[vdW-DF3-opt2] TaPdSi (P-62m), in the ZrPdSi lattice: density of states within about 0.2 eV of the Fermi energy = 0.854 states/eV per atom
[HSE12s+SOC] YTaN2 (R-3m): density of states within about 0.2 eV of the Fermi energy = 0.270 states/eV per atom, average electron speed at the Fermi level = 7.000 10⁵ m/s
[OFR2] Ti2PdAu3 (P4mm), in the Zr2PdAu3 lattice: density of states within about 0.2 eV of the Fermi energy = 0.613 states/eV per atom
[PBEsol] CuIn4 (Pm-3m) (remark: doubtful): density of states within about 0.2 eV of the Fermi energy = 0.380 states/eV per atom
[HSE06] TaAu5 (Cmmm): density of states within about 0.2 eV of the Fermi energy = 0.484 states/eV per atom, Voigt–Reuss–Hill shear modulus = 31.52 GPa, E_VRH = 88.91 GPa, VRH Poisson's ratio = 0.410, longitudinal wave velocity of the polycrystalline aggregate = 3.357 km/s, vt (polycrystal) = 1.309 km/s
[r2SCAN+SOC] Ti3Mo5 (Cmmm): density of states within about 0.2 eV of the Fermi energy = 1.237 states/eV per atom
[r²SCAN] CaLaPtCu (P3m1): density of states within about 0.2 eV of the Fermi energy = 0.571 states/eV per atom, average electron speed at the Fermi level = 3.795 10⁵ m/s, isotropically averaged Drude plasma energy = 3.153 eV, ab-plane unscreened plasma frequency = 2.649 eV, c-axis unscreened plasma energy = 3.974 eV, ⟨ρλ⟩ (orientational average) = 22.38 10⁻¹⁶ Ω m²
[HSE06] Cd2CoSn (P6_3/mmc): density of states within about 0.2 eV of the Fermi energy = 0.245 states/eV per atom
[PBEsol] Ta2Co (I4/mcm), +2% biaxial strain in the (110) plane, other dimensions held (remark: doubtful: the average over energy may be far from the value at the Fermi level itself, and can even change the other way): density of states within about 0.2 eV of the Fermi energy = 0.901 states/eV per atom
[WC] PdSnTe2 (R-3m): density of states within about 0.2 eV of the Fermi energy = 0.558 states/eV per atom, average electron speed at the Fermi level = 8.248 10⁵ m/s
[OFR2] Ti2LiSb3 (P-4m2): density of states within about 0.2 eV of the Fermi energy = 0.639 states/eV per atom
[PBEsol] HfVW2 (F-43m), in the NbVW2 lattice: density of states within about 0.2 eV of the Fermi energy = 1.122 states/eV per atom, average electron speed at the Fermi level = 5.162 10⁵ m/s, isotropically averaged Drude plasma energy = 7.826 eV, ⟨ρλ⟩ (orientational average) = 4.893 10⁻¹⁶ Ω m²
[BLYP] ScPtCu (Cmcm): density of states within about 0.2 eV of the Fermi energy = 0.593 states/eV per atom
[PBEsol] TiAuAg2 (I4/mmm), in the ScAuAg2 lattice: density of states within about 0.2 eV of the Fermi energy = 0.918 states/eV per atom, average electron speed at the Fermi level = 2.460 10⁵ m/s, spin polarization ratio near the Fermi energy = 28.99 %, largest local spin magnetic moment μ_spin = 0.585 μ_B, isotropically averaged Drude plasma energy = 3.306 eV, ab-plane unscreened plasma frequency = 3.778 eV
[HSE06] AuSnSb (P3m1): density of states within about 0.2 eV of the Fermi energy = 0.384 states/eV per atom, average electron speed at the Fermi level = 12.58 10⁵ m/s
[HSE06] NiCu2 (P-3m1), +1.5% uniaxial strain along [11-20]: density of states within about 0.2 eV of the Fermi energy = 0.385 states/eV per atom, average electron speed at the Fermi level = 7.203 10⁵ m/s, strain energy = 0.583 meV atom⁻¹, σ (uniaxial, tension positive) = 1.843 GPa
[SG4] Ta2NbC3 (Immm): density of states within about 0.2 eV of the Fermi energy = 0.310 states/eV per atom
[HISS] Ca4AgAs (P2/m): density of states within about 0.2 eV of the Fermi energy = 0.330 states/eV per atom
[PBEsol] ScCdNi4 (F-43m), in the ScMnNi4 lattice: density of states within about 0.2 eV of the Fermi energy = 0.652 states/eV per atom
[r2SCAN-L] CaScTeSe (R3m), in the CaYTeSe lattice: density of states within about 0.2 eV of the Fermi energy = 0.661 states/eV per atom, average electron speed at the Fermi level = 3.334 10⁵ m/s
[MS-PBEl] V2NSb (P6_3/mmc), in the V2NAs lattice: density of states within about 0.2 eV of the Fermi energy = 0.965 states/eV per atom
[PBEsol] AuCuCoSn (P3m1): density of states within about 0.2 eV of the Fermi energy = 0.640 states/eV per atom, average electron speed at the Fermi level = 3.488 10⁵ m/s, Voigt–Reuss–Hill shear modulus = 17.23 GPa, E_VRH = 49.33 GPa, elastic tensor component C11 = 140.4 GPa, elastic tensor component C12 = 123.2 GPa
[HSE06] C3Si5 (R3m): density of states within about 0.2 eV of the Fermi energy = 0.129 states/eV per atom
[r2SCAN+rVV10+SOC] VHfS3Se (P3m1): density of states within about 0.2 eV of the Fermi energy = 0.256 states/eV per atom, largest local spin magnetic moment μ_spin = 1.339 μ_B, maximum absolute local orbital moment = 0.023 μ_B
[HSE12s] Zn2Si (Fm-3m), -2% equibiaxial strain in (001): density of states within about 0.2 eV of the Fermi energy = 0.165 states/eV per atom, average electron speed at the Fermi level = 9.960 10⁵ m/s, strain energy = 5.713 meV atom⁻¹, average of the two in-plane principal stresses (tension taken as positive) = -2.706 GPa
[HSE06] Sr2CaAl3 (P4/mmm): density of states within about 0.2 eV of the Fermi energy = 0.473 states/eV per atom
[r²SCAN] CuPtAg4 (C2/m): density of states within about 0.2 eV of the Fermi energy = 0.294 states/eV per atom
[PBEsol] CoSn2 (I4/mcm), +3% uniaxial strain along [110], other dimensions held: density of states within about 0.2 eV of the Fermi energy = 0.507 states/eV per atom, strain energy = 10.32 meV atom⁻¹, σ (uniaxial, tension positive) = 5.949 GPa
[r2SCAN+SOC] Hf2TiMoN4 (P2/m): density of states within about 0.2 eV of the Fermi energy = 0.290 states/eV per atom
[r²SCAN] RuNi2Ag (R-3m), in the CoNi2Ag lattice: density of states within about 0.2 eV of the Fermi energy = 0.997 states/eV per atom
[r2SCAN+SOC] Rh3Sn (I4/mmm), -1% equibiaxial strain in (100): density of states within about 0.2 eV of the Fermi energy = 1.264 states/eV per atom, average electron speed at the Fermi level = 2.020 10⁵ m/s
[HSE06] LuAl (Pm-3m): density of states within about 0.2 eV of the Fermi energy = 0.341 states/eV per atom, average electron speed at the Fermi level = 8.050 10⁵ m/s, Voigt–Reuss–Hill shear modulus = 41.97 GPa, E_VRH = 104.2 GPa, elastic tensor component C11 = 88.22 GPa, elastic tensor component C12 = 56.81 GPa